| compound | symmetry | functional | DOS(E<sub>F</sub>) [per eV per atom] |
|---|---|---|---|
| Sr2NiAuIn4 | Amm2 | DFT-r2SCAN | 0.43 |
| La<sub>5</sub>Ru<sub>2</sub>Ge | I4/mcm | DFT-r2SCAN | 0.93 |
| La<sub>8</sub>Bi<sub>3</sub>Te<sub>4</sub>Se | R-3m | r2SCAN+rVV10 | 0.45 |
| TlAg<sub>3</sub>MnSe<sub>4</sub> | P-43m | r2SCAN+rVV10 | 0.42 |
| YAgGa<sub>3</sub> | I-4m2 | DFT-r2SCAN | 0.19 |
| MgPd<sub>12</sub>Ga<sub>3</sub> | P4/mmm | DFT-r2SCAN | 0.85 |
| Ca<sub>2</sub>Ir<sub>3</sub>Sn<sub>5</sub> | Cmc2<sub>1</sub> | DFT-r2SCAN | 0.52 |
| Sc<sub>6</sub>AsP<sub>5</sub> | C2/m | DFT-r2SCAN | 0.11 |
| La<sub>4</sub>Ni<sub>3</sub>C<sub>5</sub> | C2/m | DFT-r2SCAN | 0.48 |
| TiW | P4/nmm | DFT-r2SCAN | 0.84 |
| V2Ni6Pd | C2/m | DFT-r2SCAN | 0.82 |
| SrMgGa | C2/m | DFT-r2SCAN | 0.58 |
| SrRhZnGe<sub>2</sub> | I-4m2 | DFT-r2SCAN | 0.51 |
| ScMg<sub>2</sub>In | P4/mmm | DFT-r2SCAN | 0.52 |
| Mg<sub>16</sub>TaAl<sub>12</sub> | R3m | DFT-r2SCAN | 0.39 |
| WRh2Pt | I4/mmm | DFT-r2SCAN | 0.75 |